1. V3Sr5O12F (P63/m), O vacancy defect, site 6h at 0.53 0.13 0.25: DD-RSH-CAM (remark: further charges may be stable) transition level below conduction band (+2/+1) 3.67 eV
2. AgPtSr2 (Amm2): r²SCAN field gradient Vzz (Pt) 11.3 ×10²¹ V/m², field gradient's asymmetry (Pt) 0.59
3. Ir2MnMg (P4/mmm): r²SCAN field gradient's asymmetry (Mg) 0.92, quadrupole coupling size (Mg) 0.195 MHz, highest NQR line (Mg) 0.052 MHz
4. Mn6C2N (P-31m): r2SCAN + spin-orbit coupling orbital moments (spins along c, Mn) 0.013 μB, orbital moments (spins along [1 −1 0], Mn) 0.012 μB
5. Mo2WSe4S2 (P3m1), holes: HSE06 + spin-orbit coupling highest power factor over relaxation time (300 K) 7.0 ×10¹⁰ W/(m K² s), highest power factor over relaxation time (600 K) 18 ×10¹⁰ W/(m K² s), highest power factor over relaxation time (900 K) 32 ×10¹⁰ W/(m K² s)
6. FeCo2ZnC (C2/m): r2SCAN + spin-orbit coupling magnetic anisotropy constant 0.23 MJ/m³, magnetic anisotropy energy 0.026 meV per magnetic atom
7. Ta2O9Te2 (P21/c), antisite Te on the Ta sublattice, site 4e at 0.37 0.0 0.6, in the growth that favours it most: r2SCAN with HSE06 band edges formation energy with Fermi level in mid gap 0.41 eV
8. MoLa2O6 (P21/c): r²SCAN electron polaron mass 6.9 m_e
9. Bi2Se3 on phosphorene: r2SCAN+rVV10 with HSE06 band edges (remark: unreliable, as it has next to no gap) electron barrier from the lower sheet into the upper -1.619 eV
10. Ba3Ge2N2 (P21/m), electrons: HSE06 + spin-orbit coupling Seebeck coefficient at 900 K (doping 1e+21 per cm³) -9 μV/K
11. InAlCrF6 (C2): r2SCAN + spin-orbit coupling orbital moments (spins along b, Cr) -0.011 μB
12. Ni2Ag2SbO6 (C2/m): HSE sizes of the largest moments within atomic spheres (Ni) 1.72 μB
13. FeMnNb2 (Fm-3m): r2SCAN + spin-orbit coupling orbital moments (spins along a, Fe) 0.033 μB
14. MnPt5Bi (P4/mmm): r2SCAN + spin-orbit coupling orbital moments (spins along c, Mn) 0.029 μB, orbital moments (spins along a, Mn) 0.020 μB
15. RhSbS3 (Pnma), Rh self-interstitial: DD-RSH-CAM transition level above valence band (+3/+2) 0.29 eV, transition level below conduction band (+3/+2) 0.88 eV, transition level above valence band (0/-1) 0.66 eV, transition level below conduction band (0/-1) 0.52 eV
16. IrGd2LiO6 (P21/c), 193Ir Mössbauer spectrum: r²SCAN quadrupole splitting (Ir) 3.56 mm/s, field gradient Vzz (Ir) 22.7 ×10²¹ V/m², field gradient's asymmetry (Ir) 0.33